DFT results

Sr3WO6 in R-3, (11-20) surface
functional: r2SCAN+rVV10
specific surface energy: 1.11 J/m²

Pt9Ga3B4 in No. 190
functional: DFT (r2SCAN)
mass per unit volume: 15.45 g/cc
energy above the convex hull of competing phases: -10 meV atom⁻¹
cohesive energy: 5.71 eV per atom
total DOS at the Fermi energy: 0.28 per eV per atom

LiYb2Cl5 in C2/c, (100) surface
functional: r2SCAN+rVV10
remark: perhaps lowered by a distortion
specific surface energy: 0.65 J/m²

AlSiCN in Pmn21
functional: the study of doping limits (r2SCAN+rVV10, against HSE06's band edges)
p-type doping limit above the VBM: 0.62 eV
n-type dopability limit below the conduction-band minimum (CBM): 0.41 eV
larger of the n-type and p-type doping limits: 0.62 eV

Li16Fe8CrB7O32 in C2
functional: hybrid DFT (HSE06)
theoretical electronic band gap: 2.01 eV

Pd14AgSb in No. 139
functional: DFT (r2SCAN)
ΔE_f: -0.13 eV per atom

Ca3PdGe3 in No. 12
functional: DFT (r2SCAN)
modulus of elasticity in shear: 40 GPa
modulus of elasticity in tension: 99 GPa

Mg7Al22O40 in No. 8, (001) slab
functional: DFT (r2SCAN)
specific surface energy: 2.19 J/m²

Al5Sb3Te3 in Cm
functional: hybrid DFT (HSE06)
theoretical minimum direct band gap: 1.80 eV
theoretical band gap including spin-orbit coupling: 1.56 eV

AgIn2SbTe2 in Cm
functional: DFT (r2SCAN)
incompressibility: 41 GPa

BaSr2MgSi2O8 in No. 164
functional: DFT (r2SCAN)
net magnetization: 0.00 Bohr magnetons per atom

Rb3PS4 in No. 62, (120) slab
functional: r2SCAN+rVV10
remark: perhaps lowered by a distortion
specific surface energy: 0.36 J/m²

RhCuGa2 in No. 67
functional: DFT (r2SCAN)
modulus of elasticity in shear: 81 GPa
modulus of elasticity in tension: 209 GPa

Zr3PbC in No. 63, (130) slab
functional: DFT (r2SCAN)
workfunction: 3.75 eV

SrNi2Si2N in No. 139, (101) slab
functional: DFT (r2SCAN)
r2SCAN molecular adsorption energy of H2O: -0.95 eV

Ba3NiRuIrO9 in P-3m1
functional: DFT (r2SCAN)
net magnetization: 0.07 Bohr magnetons per atom

Ta2CrB6 in No. 191
functional: r2SCAN+rVV10
largest atomic magnetic moment: 2.37 μ_B
μ_0M_s: 0.36 T
absolute spin polarisation at the Fermi level: 4 %
energetic preference for ferromagnetism over the lowest-lying alternative ordering: 16 meV per magnetic atom

TlAlF4 in No. 127
functional: hybrid DFT (HSE06)
theoretical minimum direct band gap: 5.41 eV

Co3B in No. 62, (021) slab
functional: DFT (r2SCAN)
specific surface energy: 2.70 J/m²

Ta2V3Si3 in No. 108, (110) slab
functional: DFT (r2SCAN)
specific surface energy: 2.85 J/m²

V2Ru3Be in No. 164
functional: DFT (r2SCAN)
mass per unit volume: 9.16 g/cc
energy above the convex hull of competing phases: -29 meV atom⁻¹
cohesive energy: 5.80 eV per atom
total DOS at the Fermi energy: 0.28 per eV per atom

V3O7(OH) in No. 11
functional: r2SCAN+rVV10
atomic volume: 10.9 Å³ per atom

Zr2ON2 in No. 12, interstitial carbon (C_i)
functional: the study of a defect (r2SCAN, against HSE06's band edges)
E_f(defect) at E_F = (E_V + E_C)/2 for the most favorable chemical potentials: 1.97 eV
formation energy of the interstitial with the Fermi level at midgap, referenced to the pure element: 1.97 eV

Sr3MgGe2O8 in C2/c
functional: hybrid DFT (HSE06)
theoretical electronic band gap: 5.66 eV

Ba2SrTeO6 in No. 148
functional: DD-r2SCANH with spin-orbit coupling
theoretical electronic band gap: 6.72 eV

CaCuZnGe2 in No. 119
functional: DFT (r2SCAN)
incompressibility: 78 GPa

orthorhombic GeS, chromium-on-germanium substitution (CrGe)
functional: the study of a defect in HSE06 (with r2SCAN+rVV10's lattice and size correction)
E_C − E_D (HSE06): 1.58 eV
HSE06 defect acceptor level above the VBM: 1.51 eV
deepest defect transition level measured from the nearer of the VBM and CBM (HSE06): 0.18 eV

Ba2SrI6 in No. 189
functional: r2SCAN+rVV10
single-particle level of the hole polaron measured from the VBM: 1.41 eV
self-trapping energy of the hole polaron: 0.46 eV

ScCd3 in No. 194, (11-20) slab
functional: DFT (r2SCAN)
remark: perhaps lowered by a distortion
specific surface energy: 0.92 J/m²

CdBeS2 in No. 33
functional: r2SCAN+rVV10
theoretical minimum direct band gap: 3.03 eV

ordered Hg0.25Zn0.75Se in No. 215
functional: DFT (r2SCAN)
atomic volume: 24.3 Å³ per atom

ordered TiGe1.5Si0.5 in No. 20, (111) slab
functional: DFT (r2SCAN)
specific surface energy: 1.45 J/m²